{"compound": "ScZrRu intermetallic", "space_group": "Ima2, orthorhombic", "method": "DFT (r2SCAN)", "resistivity–mean free path product along the worst axis [×10⁻¹⁶ Ω m²]": 15.8}
{"compound": "Ni3Cu2 intermetallic", "space_group": "R-3m, rhombohedral", "method": "DFT (r2SCAN)", "resistivity–mean free path product along the worst axis [×10⁻¹⁶ Ω m²]": 14.4}
{"compound": "Ba12Pd5Au intermetallic", "space_group": "C2/m, monoclinic", "method": "r2SCAN+rVV10", "resistivity–mean free path product along the worst axis [×10⁻¹⁶ Ω m²]": 53.3}
{"compound": "CaPt2Ga2 intermetallic", "space_group": "P4/nmm, tetragonal", "method": "DFT (r2SCAN)", "resistivity–mean free path product along the worst axis [×10⁻¹⁶ Ω m²]": 26.4}
{"compound": "Cu8Ga3", "space_group": "C2/m", "method": "DFT (r2SCAN)", "resistivity–mean free path product along the worst axis [×10⁻¹⁶ Ω m²]": 9.52}
{"compound": "silver scandium selenide (Ag5ScSe4)", "space_group": "C2/m, monoclinic", "method": "DFT (r2SCAN)", "resistivity–mean free path product along the worst axis [×10⁻¹⁶ Ω m²]": 977}
{"compound": "LaYRhGa intermetallic", "space_group": "Amm2, orthorhombic", "method": "DFT (r2SCAN)", "resistivity–mean free path product along the worst axis [×10⁻¹⁶ Ω m²]": 22.5}
{"compound": "Ta5NbW6", "space_group": "Immm", "method": "DFT (r2SCAN)", "resistivity–mean free path product along the worst axis [×10⁻¹⁶ Ω m²]": 7.38}
{"compound": "calcium platinum germanide (Ca4Pt3Ge)", "space_group": "Pmm2, orthorhombic", "method": "DFT (r2SCAN)", "resistivity–mean free path product along the worst axis [×10⁻¹⁶ Ω m²]": 93.1}
{"compound": "zirconium nickel silicide (ZrNiSi)", "space_group": "Pnma, orthorhombic", "method": "DFT (r2SCAN)", "resistivity–mean free path product along the worst axis [×10⁻¹⁶ Ω m²]": 127}
{"compound": "lanthanum palladium silicide (La2Pd3Si2)", "space_group": "C2/m, monoclinic", "method": "DFT (r2SCAN)", "resistivity–mean free path product along the worst axis [×10⁻¹⁶ Ω m²]": 29.5}
{"compound": "scandium telluride (Sc8Te)", "space_group": "I4/mmm, tetragonal", "method": "DFT (r2SCAN)", "resistivity–mean free path product along the worst axis [×10⁻¹⁶ Ω m²]": 33.7, "transport spin polarization P_t [%]": -26}
{"compound": "La3SnTe2", "space_group": "C2/c", "method": "r2SCAN+rVV10", "resistivity–mean free path product along the worst axis [×10⁻¹⁶ Ω m²]": 33.9}
{"compound": "magnesium platinum boride (MgPt6B3)", "space_group": "Cm, monoclinic", "method": "DFT (r2SCAN)", "resistivity–mean free path product along the worst axis [×10⁻¹⁶ Ω m²]": 37.9}
{"compound": "strontium palladium silicide (SrPd2Si2)", "space_group": "Fddd, orthorhombic", "method": "DFT (r2SCAN)", "resistivity–mean free path product along the worst axis [×10⁻¹⁶ Ω m²]": 18.8}
{"compound": "yttrium tin phosphide (Y8Sn5P)", "space_group": "I-4, tetragonal", "method": "DFT (r2SCAN)", "resistivity–mean free path product along the worst axis [×10⁻¹⁶ Ω m²]": 63.5, "transport spin polarization P_t [%]": 71}